Calculated properties

Calculations on interphase-boundary diffusion of Al along coincidence-matched Rh(111)/O-terminated α-quartz SiO₂(0001) (13:4 coincidence cell, rotation angle 13.9°, SiO₂ strained by -1.5% and -1.5%) with RPBE (remark: the same calculation in r2SCAN missed its lab check; an idealized interface) yield an energy of substitutional Al above the most favourable Al configuration there of 0.00 eV.

With RPBE, we obtain for Al diffusion along the coincidence interface of Rh(111) with β-Si3N4(0001) (matched at 25:3 surface cells, rotated by 30°, Si3N4 strained by 2% and 2%) (remark: the same calculation in r2SCAN missed its lab check; an idealized interface) an energy of substitutional Al above the most favourable Al configuration there of 0.00 eV, a relative energy of the substitutional Al–vacancy pair on Rh sites, referenced to the most stable Al state there of 0.72 eV and an energy penalty for Al as an interstitial or interstitialcy relative to its most stable state there of 1.13 eV.

With RPBE, we obtain for Al diffusion along the Σ3(112)[11̄0] symmetric tilt GB in fcc Cu (remark: the same calculation in r2SCAN missed its lab check) an energy of substitutional Al above the most favourable Al configuration there of 0.00 eV, a relative energy of the substitutional Al–vacancy pair on Cu sites, referenced to the most stable Al state there of 0.72 eV and an energy penalty for Al as an interstitial or interstitialcy relative to its most stable state there of 1.11 eV.

Calculations on interfacial diffusion of Al at the Cu(111)/Ti(0001) coincidence interface (near-coincidence match 4:3, rotated through 30°, Ti layer strained in plane by -0.6% and -0.6%) with GGA-PBEsol (remark: the same calculation in r2SCAN missed its lab check; an idealized interface) yield an energy of substitutional Al above the most favourable Al configuration there of 0.00 eV and a relative energy of the substitutional Al–vacancy pair on Cu sites, referenced to the most stable Al state there of 0.68 eV.